- TaTiSiGe (space group Pmmm): DFT (PBE) lattice constant a 3.615 Å, lattice constant b 4.663 Å, lattice constant c 7.575 Å, density 8.571 g/cm³, mean distance to the nearest neighbour 2.603 Å, shortest distance from Ge to its first shell of neighbours 2.586 Å